First-principles data

## CaAg₂F₈ [I422, no. 97]
r²SCAN results
elastic stiffness constant C11: 49.9 GPa
elastic stiffness constant C12: 33.3 GPa
elastic stiffness constant C13: 28.0 GPa
elastic stiffness constant C33: 77.2 GPa
elastic stiffness constant C44: 20.0 GPa
elastic stiffness constant C66: 24.6 GPa

## InGeWO₆ [P4₂nm, no. 102]
r2SCAN+U and HSE06 results
elastic stiffness constant C11: 314 GPa
elastic stiffness constant C12: 198 GPa
elastic stiffness constant C13: 168 GPa
elastic stiffness constant C33: 449 GPa
elastic stiffness constant C44: 108 GPa
elastic stiffness constant C66: 209 GPa